When an O atom (bonded to 1 Ga and 3 Zn; 3.62 Å from the defect) at an O vacancy (charge +2; the missing O was bonded to 4 Zn; nearest metals Zn at 2.2 Å, Zn at 2.6 Å, Zn at 3.0 Å, Ga at 3.1 Å and Zn at 3.2 Å) in amorphous oxide of Ga and Zn in the atomic ratio 1:2 is calculated with LAK on r2SCAN geometries (remark: such values missed their lab check; a learned potential made the glass), the quadrupole coupling C_Q of ¹⁷O is 1.94 MHz.
When the gas-phase dissociative electron attachment e⁻ + CuH(acac) → CuH + acac⁻ (acac: acetylacetonato) is calculated with PBE0-D3(BJ)//ωB97X-D3(BJ) (remark: not checked against measurements), the thermochemical threshold energy at 0 K is -0.06 eV.
When antipolar orthorhombic (Pbca) HfO2 with Zr on 75% of the cation sites, with the dopants filling adjacent cation planes in turn, normal to the polar phase's a axis (no applied stress or strain, modeled with a Zr24Hf8O64 cell) is calculated with r2SCAN+rVV10, the effective coordination number of Zr is 6.8, the mean bond length of Zr is 2.149 Å, the effective coordination number of Hf is 6.9, the mean bond length of Hf is 2.136 Å, the effective coordination number of O is 3.5 and the mean bond length of O is 2.144 Å.
When the point defect La_Hf in monoclinic HfO2 (space group P21/c, No. 14) (spin state with total moment 3 μB for defect charge +2 and 2 μB for defect charge +1) is calculated with DD-r2SCAN + one-dimensional multiphonon theory with HSE06 coupling (remark: the same atoms are lower as another defect; the host also self-traps holes; from an extrapolated curve; such values missed their lab check badly, and real capture can be far faster), the direct multiphonon capture cross-section at 300 K (hole capture at charge +1) is 5.1e-17 cm².
We ran DD-PBE0 on nitrogen substituting for oxygen in amorphous indium gallium zinc oxide (In:Ga:Zn = 5:1:6) (O site, d(Zn–O) = 1.90, 1.93 Å and d(In–O) = 2.09 Å in the defect-free cell) (remark: a learned potential made the glass; not checked against measurements, and a related check on crystals missed; one site in one model) and found that its transition level below conduction band (+1/-1) is 0.98 eV and its transition level above valence band (+1/-1) is 1.99 eV.
We ran rev-vdW-DF2 on an adlayer of CH3O on Si-terminated ZrSi2(021) (axes c < a < b) (0.92 nm² cell) (remark: not checked against measurements; the surface itself rearranges; at best metastable in rev-vdW-DF2; may be far too high, as forms that rebuild the surface were set aside) and found that its mean formation energy per adsorbate (12.0 per nm², against CH4(g), H2O(g) and H2(g)) is 0.48 eV and its mean formation energy per adsorbate (13.1 per nm², against CH4(g), H2O(g) and H2(g)) is 0.67 eV.
When the reaction Sc-O + H2O → Sc-OH + H-O of one molecule with one Sc-O bond in amorphous Sc2O3 (at one 2.31 Å bond picked as typical, with the attacked Sc bonded to 7 O, and the leaving O to 4 Sc at angles of 90°, 100° and 132° to the bond) is calculated with transition-state theory on r2SCAN+rVV10 (remark: not checked against measurements; a learned potential made the glass; other bonds change too; the search is unsure in glasses with a metal; rough, as the saddle's unstable mode wasn't resolved; a higher saddle may lie on the way; no tunnelling or back reaction), the log10 of the rate per bond in s⁻¹ (in equilibrium with the gas at 1 bar, 400 °C) is -8.4 and the log10 of the rate per bond in s⁻¹ (in equilibrium with the gas at 1 bar, 900 °C) is -3.0.
When the reaction Al(N(CH3)2)* + H* → Al* + HN(CH3)2* on Al/Ni-terminated NiAl(110) is calculated with RPBE//rev-vdW-DF2 (remark: this method puts whole depositions too far uphill), the reaction energy (each species adsorbed separately) is 0.89 eV.
We ran r2SCAN ΔSCF on HSE06 geometries on an Al atom (bonded to 3 O at 1.78 to 1.88 Å and 1 N at 1.89 Å; 3.5 Å from the defect's centre; 0.9 Å into the amorphous Al2O3 from the interface at the N face (000-1) of Al0.25Ga0.75N) at an O vacancy (charge +2; 2.9 Å into the amorphous Al2O3 from the interface at the N face (000-1) of Al0.25Ga0.75N) in a stack of Al2O3 on Al0.25Ga0.75N(0001) (remark: atoms' shifts narrowly missed their lab check; one small model of the interface; the glass has partly ordered; includes a wider rearrangement of the stack; atoms move off their sites; the frozen core made Al's shifts 12% off in test molecules; includes this model's interface dipole) and found that its core-level Al 2p binding-energy shift (relative to the mean line inside the Al0.25Ga0.75N without the defect) is 2.49 eV.
When the Re–Bi pair (neutral atoms, isolated) (lowest-lying state found, central collision (b = 0), energy in the centre-of-mass frame) is calculated with scalar-relativistic LDA (remark: not checked against measurements; lacks spin-orbit coupling, which matters here), the distance of closest approach (at 1 eV) is 1.980 Å, the distance of closest approach (at 3 eV) is 1.916 Å, the distance of closest approach (at 10 eV) is 1.777 Å, the distance of closest approach (at 30 eV) is 1.575 Å and the distance of closest approach (at 100 eV) is 1.295 Å.
When the point defect Ge_Sb in rhombohedral Sb2Te3 (best-case growth conditions for incorporation, μ_Ge = 0 eV and μ_Sb = -0.14 eV with the elemental standard states as zero) is calculated with r2SCAN+rVV10 with HSE06 band edges + a hydrogenic model with r2SCAN's band mass (remark: an unsure finite-size correction; not checked against measurements), the formation energy with Fermi level at valence band top (charge 0) is 0.10 eV.
When wurtzite AlN with 8.33% In on the cation sublattice ((0001) thin film under 0% biaxial strain, one quasirandom Al44In4N48 supercell) is calculated with r2SCAN+rVV10, the density is 3.735 g/cm³, the effective polar phonon frequency (perpendicular to c) is 655 cm-1 and the effective polar phonon frequency (along c) is 602 cm-1.